Computed values

With r2SCAN, we obtain for a free-standing 1.17 nm thick (010) film of nickel monosilicide (NiSi) in Pnma, orthorhombic (7 atomic layers thick, [001] transport direction, T = 300 K) (remark: not checked against measurements) a ballistic conductance per width (Fermi level shifted by -0.2 eV) of 7.25 G₀/nm, a ballistic conductance per width (Fermi level shifted by -0.1 eV) of 6.66 G₀/nm, a ballistic conductance per width (Fermi level shifted by +0.1 eV) of 6.78 G₀/nm and a ballistic conductance per width (Fermi level shifted by +0.2 eV) of 7.03 G₀/nm.
With PBE0-D3(BJ), we obtain for gaseous TaF3Cl2 a dipole moment of 0.64 D, a HOMO energy of -10.24 eV, a theoretical HOMO-LUMO gap of 7.31 eV, a zero-point energy of 24.4 kJ/mol, a standard entropy at 298 K of 380 J/(mol K) and a harmonic wavenumber of the strongest infrared band of 659 cm-1.
With ωB97M-V without VV10//ωB97X-D3(BJ), we obtain for gaseous GaH2 (name: gallium dihydride) (remark: not checked against measurements) a mean static electronic polarizability of 5.87 Å³.
Calculations on the reaction [C4H9S]* + HfI4 → I* + [C4H9S]HfI3 at a full inhibitor layer of butanethiol (bound by BuSH + OH* → C4H9S* + H2O; 3.3 per nm²) on amorphous HfO2 with 6.7 OH per nm² (1.19 nm² cell, gas at 10 Pa) with transition-state theory on rev-vdW-DF2//r²SCAN+rVV10 (remark: not checked against measurements; from a constrained structure, not a true saddle; in the adsorbed product the ligand only bridges to the surface; one patch of a glass that a learned potential made; with estimated vibrations) yield a log10 of the reverse rate constant in s⁻¹ (250 °C) of 9.1.